DFT results

Formula, Space group, Method, ρλ along the worst axis [×10⁻¹⁶ Ω m²]
intermetallic YCoAl₁₁, "C2/m, no. 12", r²SCAN, 17.3